Simulation summary

## Cl-decorated O vacancy near the interface of amorphous SiO2 on amorphous InGaZnO4, 1.6 Å deep in a-SiO2, measured from interface 1
r²SCAN results
remark: one site in one model; includes a wider rearrangement of the stack; not checked against measurements
binding energy (positive if bound) relative to a free Cl atom (Fermi level at the VBM of amorphous InGaZnO4): 2.09 eV
binding energy (positive if bound) relative to a free Cl atom (Fermi level at mid-gap of amorphous InGaZnO4): 2.85 eV
binding energy (positive if bound) relative to a free Cl atom (Fermi level at the CBM of amorphous InGaZnO4): 3.60 eV

## gas-phase dissociative ionization e⁻ + ReMe4 → ReMe3 + CH3⁺ + 2 e⁻
B2GP-PLYP-D3(BJ)//ωB97X-D3(BJ) results
remark: not checked against measurements
thermochemical threshold energy at 0 K: 12.49 eV

## parallel-plate capacitor of wurtzite-type Al0.67Sc0.33N(0001) with both Pt(111) plates grounded, 12 cation layers, ordered zigzag chains of the minority cation, mismatch taken up by straining the fcc Pt, abrupt interfaces, no domain walls
r2SCAN+rVV10 results
remark: this method missed its lab check; includes any change in the interface's bonding
change in the electron barrier on polarization switching (pointing away from the electrode minus toward it): -0.33 eV
change in the electron barrier on polarization switching (pointing away from the electrode minus toward it, scaled to a thick film): -0.32 eV
effective screening length: -0.013 Å

## gas-phase oxidative addition Ru(chd)(CO)2 + SiH2Cl2 → Ru(SiH2Cl)(chd)Cl(CO)2, chd: 1,3-cyclohexadiene
ωB97X-D3(BJ) results
Hirshfeld charge on the Ru in the product: 0.24 e

## cubic potassium hexaboride (KB6) in Pm-3m, r2SCAN-optimized geometry
r2SCAN + Boltzmann transport with a constant mean free path results
remark: not checked against measurements
transverse orbital magnetoresistance Δρ/ρ (averaged over three axes, with field times mean free path at 100 T nm): 0.31 %
transverse orbital magnetoresistance Δρ/ρ (averaged over three axes, with field times mean free path at 1000 T nm): 14 %
longitudinal orbital magnetoresistance Δρ/ρ (averaged over three axes, with field times mean free path at 100 T nm): 0.13 %
longitudinal orbital magnetoresistance Δρ/ρ (averaged over three axes, with field times mean free path at 1000 T nm): 2.9 %

## Ti3AlC-electrode MIM stack, Ti3AlC(001)/a-HfO2/Ti3AlC(001), at interface 2
r²SCAN results
remark: one small model of the interface
areal density of Al-Hf bonds from electrode to oxide: 4.3 per nm²
mean length of Al-Hf bonds from electrode to oxide: 3.04 Å
areal density of Al-O bonds from electrode to oxide: 3.6 per nm²
mean length of Al-O bonds from electrode to oxide: 1.87 Å
areal density of Ti-Hf bonds from electrode to oxide: 1.4 per nm²
mean length of Ti-Hf bonds from electrode to oxide: 3.08 Å

## amorphous SiO2 with 4.1 OH/nm², tetrakis(dimethylamido)hafnium adsorbed on a full inhibitor layer of butyl(dimethylamino)dimethylsilane (bound by SiMe2(nBu)(NMe2) + H* → SiC6H15* + C2H7N; 2.1 per nm²), less one molecule per cell,, 1.45 nm² supercell, gas pressure 10 Pa
transition-state theory on ωB97M-V//r2SCAN+rVV10 results
remark: not checked against measurements; one patch of a glass that a learned potential made; the slab has a lower form; with estimated vibrations
log10 of the equilibrium fractional coverage by the intact molecule, ignoring reactions (250 °C): -5.0

## uncoated TiN(100) substrate, ordered monolayer of the amine C12H27N (R-NH2 → RNH2*, R = dodecyl), coverage 3.2 molecules nm⁻², 2 per surface cell
optB88-vdW on rev-vdW-DF2 geometries results
remark: not checked against measurements; noisy by about 0.05 eV
work function of the uncoated surface: 3.19 eV

## initially bare Cu(110), after adsorbing 8.4 F per nm², 0.72 nm² cell
r2SCAN+rVV10 results
number of broken back bonds in the cell: 0.0

## [Hg(H2O)6]^2+ + NH2OH <=> [Hg(NH2OH)(H2O)5]^2+ + H2O (aqueous), ligand, in any protonation state: hydroxylamine
r2SCAN-D4/SMD//B3LYP-D4 with no outer waters results
remark: the same calculation in ωB97M-V/SMD missed its lab check; the method's mean absolute error on like measurements is 8.8 log units
log10 of the binding constant at 25 °C: 6.6

## amorphous HfO2 with 6.7 F per nm², reaction Hf* + F* + SiH4(g) → HfH* + SiH3F(g) at a top Hf atom (originally bonded to 5 F and 1 O), 1.19 nm² cell
RPBE//r2SCAN+rVV10 results
remark: not checked against measurements; one patch of a glass that a learned potential made; the surface is metastable, as it has a lower form
reaction energy of the ligand's uptake: 0.80 eV

## cyclo[CH(CH2CH3)CH2CH2CH2CH2](ads) on NiAl(110), Al/Ni-terminated
rev-vdW-DF2 results
longest C-C bond length within the adsorbate: 1.55 Å